Crystal, Space group, Functional, Result
ZrNbC₂, P4/mmm, DFT-r2SCAN, unsigned quadrupole coupling constant (QCC) of Nb 26.3 MHz; highest nuclear quadrupole resonance frequency of niobium 4.38 MHz
Ca3InAs3, Pnma, r2SCAN+rVV10, elastic shear modulus 31.4 GPa; elastic modulus (E) 77.9 GPa; Poisson's coefficient ν 0.24; ρ_calc 4.27 g/cm^3; bulk modulus B 49.1 GPa; universal anisotropy index A^U 0.24
Ba₂Mg₄AgSn₃, P4̄m2, DFT-r2SCAN, wavelength of the dip in R(λ) 570 nm; minimum reflectance of the dip 42 %
RhPdGe₂, Pmc2₁, DFT-r2SCAN, Im ε_inter at ħω = 0.5 eV 30; Im ε_inter at ħω = 0.75 eV 17; Im ε_inter at ħω = 1 eV 19; Im ε_inter at ħω = 1.25 eV 23; Im ε_inter at ħω = 1.5 eV 23; Im ε_inter at ħω = 2 eV 21
Nd₃Ti₃O₈Se₂, P2₁/m, r2SCAN+U, ΔHf -3.3 eV atom⁻¹
NbCrB₃, Cmcm, r2SCAN+SOC, MAE density 0.038 MJ/m³; magnetic anisotropy energy (MAE) 0.011 meV per magnetic atom
Ni₅CuGa₃, P6₃/mcm, DFT-r2SCAN, bare conduction-electron plasma energy Ep 4.34 eV; minimum unscreened ħω_p over polarizations 4.10 eV; position of the lowest plasmon resonance 14.89 eV; localized surface plasmon resonance quality factor −ε1/ε2 at 633 nm 0.53; fraction of incident sunlight absorbed by an opaque specimen 39 %; visible transmittance T_vis at a film thickness of 10 nm 40 %
ZrIr₄Zn₂Ge, P4/mmm, DFT-r2SCAN, Im ε_inter at ħω = 0.5 eV 44; Im ε_inter at ħω = 0.75 eV 58; Im ε_inter at ħω = 1 eV 33; Im ε_inter at ħω = 1.25 eV 25; Im ε_inter at ħω = 1.5 eV 25; Im ε_inter at ħω = 2 eV 17